DFT results

Calculations on the gas-phase ligand exchange Ta((CH3)3CN)(N(CH3)2)3 + SiH2I2 → Ta((CH3)3CN)(N(CH3)2)2I + SiH2IN(CH3)2 with transition-state theory with Eckart tunneling on ωB97M-V//ωB97X-D3(BJ) (remark: not checked against measurements; a far lower saddle may exist; overstated, as the saddle lies below the reactants) yield a log10 per-collision reaction probability (HPL, 100 °C) of -5.4, a log10 per-collision reaction probability (HPL, 200 °C) of -5.9, a log10 per-collision reaction probability (HPL, 300 °C) of -6.1 and a log10 per-collision reaction probability (HPL, 400 °C) of -6.3.

With HSE06 hybrid DFT, we obtain for a hafnium–vacancy defect pair (Hf_Si–v_N) in beta-Si3N4 (#176) (on the N site with 3 Si neighbours at a mean 1.73 Å, net spin 0 μB at charge +3 and 1 μB at charge +2, in a metastable form at charge +2) (remark: one charge is never the lowest (negative U); one vibration describes it poorly; such values missed their lab check) an electron–phonon coupling strength (Huang–Rhys factor) in charge state +3, from the geometry of charge state +2 of 51, an effective phonon energy at charge +3, +3/+2 configuration coordinate of 26 meV, an electron–phonon coupling strength (Huang–Rhys factor) in charge state +2, from the geometry of charge state +3 of 46, an effective phonon energy at charge +2, +3/+2 configuration coordinate of 39 meV and a photoluminescence linewidth at 0 K for recombination of a conduction-band electron with the defect in charge state +3 of 0.48 eV.